At the r²SCAN+rVV10 level, F on S's site in free-standing monolayer WS2 (2H) under 4% biaxial tension (remark: such values missed their lab check) shows a trap level Et − Ev (+1/0) of 0.32 eV, a trap depth Ec − Et (+1/0) of 0.69 eV and an ε(+1/0) vs. vacuum of -5.37 eV.
According to r²SCAN with HSE06 band edges, tantalum incorporated on the silicon sublattice in β-silicon nitride (remark: spin-orbit coupling matters here, and is left out; less sure for a partly filled d or f shell; a charge may not be stable; an unsure finite-size correction; the carriers may be the host's own; the host's gap may be too narrow; this method missed its lab check) has a trap level Et − Ev (-3/-4) of 5.73 eV and a trap depth Ec − Et (-3/-4) of 0.04 eV.
According to DFT-r2SCAN, a beryllium–vacancy defect pair (Be_{In}–V_{P}) in zinc-blende indium phosphide in F-43m (charge 0, Cs symmetry, local vibrational mode: the 9th highest of 9, in a phonon gap) has a maximum kinetic energy distribution (KED) fraction among the 3 phosphorus atoms 2.17 Å from the defect's beryllium of 0.32, a kinetic energy fraction of the mode localized on the 2nd largest contributor of the 3 P neighbors at 2.17 Å from the defect Be of 0.26, a kinetic energy distribution (KED) fraction for the Be atom in the defect of 0.10 and a 3rd highest kinetic energy distribution (KED) fraction among the 3 phosphorus atoms 2.17 Å from the defect's beryllium of 0.03.
At the PBEsol on HSE06 geometries level, a Si dangling bond (backed by three Si, a centre of the Pb family) with P in place of the Si (charge 0; 0.9 Å into the Si from the interface; nearest its centre are P at 0.0 Å, Si at 2.2 Å and Si at 2.3 Å) in a stack of Si4O5N2/Si(001) stack (remark: atoms' shifts narrowly missed their lab check; one small model of the interface) shows an initial-state Si 2p BE with the defect minus that without it, for one atom 2.2 Å from the defect center of 0.39 eV, a defect-induced ΔEB(Si 2p) (initial state, one atom 2.3 Å from the defect center, lower of 2 distinct values there) of 0.31 eV, a change in Si 2p binding energy on introducing the defect (initial-state model, single atom, higher in value of 2 kinds of site 2.3 Å from the defect centre) of 0.39 eV, an initial-state N 1s BE with the defect minus that without it, for one atom 3.1 Å from the defect center of 0.09 eV, an initial-state N 1s BE with the defect minus that without it, for one atom 3.2 Å from the defect center of 0.03 eV and an initial-state N 1s BE with the defect minus that without it, for one atom 3.5 Å from the defect center of 0.08 eV.